Simulation summary

CdZnSe2 (Pna21); r²SCAN+rVV10; ΔEf: -0.8 eV/atom
CuF6NaRb2 (No. 225); r²SCAN+U; ΔEf: -2.6 eV/atom
infinite-layer CaCuO2; r²SCAN+U; ΔEf: -2.1 eV/atom
Cu2ZnSnTe2Se2 (P1); r²SCAN+rVV10; ΔEf: -0.3 eV/atom